Computed values

## a-In–Ga–Zn–O with cation ratio In:Ga:Zn = 5:1:6, O atom (neighbours Zn at 1.98 Å (which has 4 O), Zn at 2.00 Å (4 O), In at 2.04 Å (4 O); 3.4 Å from the defect) at interstitial H (charge -1; as H on metal; nearest metals Zn at 1.6 Å, In at 2.0 Å, Zn at 3.0 Å, Ga at 3.1 Å and Zn at 3.2 Å)
DFT (r2SCAN) results
remark: such values missed their lab check; a learned potential made the glass; usually not the lowest form at this charge
quadrupole coupling C_Q of ¹⁷O: -5.50 MHz
field-gradient asymmetry η: 0.67

## ordered Hf0.5Zr0.5O2 (space group #7), helium interstitial defect (He(i)), ordered phase of the alloy, lowest-energy point on the hopping path
DFT (PBEsol) results
remark: a rival form or path lies close; not checked against measurements
relaxation volume (charge 0): 4.2 Å³

## β-silicon nitride, carbon-germanium pair (C(N)–Ge(Si)), charge +1, C1 symmetry, atom: the defect's C, with 1 N, 2 Si and 1 Ge as neighbours
PBEsol at r2SCAN's lattice results
single-atom (Einstein) wavenumber (stiffest axis, with all other atoms held): 802 cm-1

## gaseous SnCl3(NEtMe), name: trichloro(ethylmethylamido)tin
ωB97M-V//ωB97X-D3(BJ) results
Cl 3p share of the extra electron's orbital in the relaxed anion: 42 %
Sn 5s share of the extra electron's orbital in the relaxed anion: 33 %
Sn 5p share of the extra electron's orbital in the relaxed anion: 16 %
root-mean-square radius of the extra electron's orbital in the relaxed anion: 2.3 Å

## tellurium-doped InP (F-43m) with a dopant concentration of 6.1×10²⁰ atoms/cm³ (3.12% of the phosphorus replaced), ordered neutral dopants, r2SCAN+rVV10 lattice parameters of the pristine host, spin-orbit coupling neglected
HSE06 on r2SCAN geometries results
remark: this method missed its lab check
rise of the absorption edge (undoped host with as many electrons in rigid bands): 1.084 eV
optical effective mass (undoped host with as many electrons in rigid bands): 0.268 m_e
unscreened plasma energy (undoped host with as many electrons in rigid bands): 1.78 eV

## Mo3Al (space group Pm-3n), off-center F on Mo's site
DFT (r2SCAN) results
relaxation volume (216-site supercell): 1.1 Å³
distance from the defect atom to the nearest Al atom: 1.87 Å
displacement of the F defect atom from the center of its site: 1.14 Å

## NiSi (nickel monosilicide) (space group #62), randomly located oxygen interstitial defects (O_i), c = 12.0/100 per lattice site, no phonons, direction-averaged
r2SCAN + Kubo-Greenwood on PBEsol geometries results
remark: not checked against measurements; a cell changed shape, which a film might not allow; not fully relaxed
residual resistivity: 172 μΩ cm
residual resistivity per defect concentration: 14 μΩ cm per % of sites

## wet-etch step in which aqueous F⁻ breaks the In-O bond of the In2O3 cluster model In(OH)2(H2O)-OIn(OH)2(H2O), 3 additional explicit water molecules, 1 M etchant, pathway in which the metal first binds the incoming group
ωB97M-V/SMD//B3LYP-D4 results
remark: this method missed its lab check; the change with temperature is unreliable; the metal has fewer neighbors than in many solids, so may react far more easily than its film; the metal may hold too few waters; ωB97M-V's barriers on metals are below measured ones; forms with a further bridge, which can be much lower, were left out
Gibbs energy barrier at 80 °C (largest rise from the reactants or any minimum reached first): 31.2 kJ/mol
log10 of the Eyring rate per bond in s⁻¹ (80 °C, 1 mol/L of etchant): 8.3

## CH3NHCHCH2* dissociation to CH3NHCHCH* + H* on the CoSi(100) surface exposing both Co and Si
optB88-vdW//rev-vdW-DF2 results
remark: the same calculation in rev-vdW-DF2 missed its lab check
activation barrier from the adsorbed reactant: 1.01 eV
energy of the transition state relative to the gas-phase reactant: -0.75 eV

## EtCpH adsorbed on Si-terminated CoSi2(111), EtCpH: 1-ethylcyclopentadiene
rev-vdW-DF2 results
shortest bond from adsorbate C to surface Si: 1.94 Å
shortest bond from adsorbate C to surface Co: 2.19 Å
longest C-C bond length within the adsorbate: 1.56 Å

## TiO2 in the rutile structure with Sc on 2 of the Ti sites and 1 O site left vacant in 8 formula units, most stable of the arrangements considered, (001) epilayer, +2% equibiaxial strain, symmetry Imm2, ideal rutile lattice directions, a no longer than b
DFT-LDA results
remark: not checked against measurements; undoped rutile TiO2 comes out much too soft; includes local shifts around the defects
mean polar displacement of Ti along a: 0.054 Å
mean polar displacement of Ti along b: 0.054 Å
mean polar displacement of Ti along c: 0.000 Å
ionic polarization from formal charges: 6.7 μC/cm²

## carbon-containing Σ = 3 (112)[1-10] symmetrical tilt boundary in face-centred cubic Rh, solute coverage 1.41 atoms/nm²
RPBE results
remark: the same calculation in r2SCAN missed its lab check
segregation energy from its most stable site in bulk Rh (negative if bound) (most stable site): -0.34 eV

## monoclinic (P21/c) ZrO2 with Dy on 12.5% of the cation sites and compensating vacancies on 3.12% of the O sites, stress-free, one quasi-random Zr28Dy4O62 cell
DFT (PBEsol) results
remark: not checked against measurements
shortest edge of the pseudocubic cell: 5.176 Å
middle edge of the pseudocubic cell: 5.227 Å
longest edge of the pseudocubic cell: 5.326 Å

## gas-phase ion-pair formation e⁻ + HfCpMe2 → HfCpMe⁺ + CH3⁻ + e⁻
B2GP-PLYP-D3(BJ)//ωB97X-D3(BJ) results
remark: not checked against measurements
thermochemical threshold energy at 0 K: 9.15 eV

## amorphous HfO2 between W(110) electrodes with 6.2 more O per nm², O atom (bonded to 3 Hf at 2.02 to 2.07 Å; 4.0 Å into the amorphous HfO2 from the electrode's outer plane) in a stack
PBEsol ΔSCF on r2SCAN geometries results
remark: atoms' shifts narrowly missed their lab check; one small model of the interface; the stack has a lower, rebuilt form; the shift's zero is unsure by a few tenths of an eV
core-level O 1s binding-energy shift (relative to the mean line 3 to 5.5 Å from the metal in the amorphous HfO2): 0.12 eV
initial-state part of the O 1s shift (relative to the mean line 3 to 5.5 Å from the metal in the amorphous HfO2): 0.10 eV
final-state (screening) part of the O 1s shift (relative to the mean line 3 to 5.5 Å from the metal in the amorphous HfO2): 0.02 eV

## hydroxylated monoclinic ZrO2(-111) facet bearing 4.5 bridging OH groups per square nanometer, H2 adsorbed on a full inhibitor layer of butanal (bound by butanal + H* → C4H9O*; 3.0 per nm²), surface cell area 1.33 nm²
ωB97M-V//r2SCAN+rVV10 results
remark: r2SCAN+rVV10 missed its lab check on layers' densities and losses; the reference surface relaxed to a lower form
molecular adsorption energy (negative if bound): -0.13 eV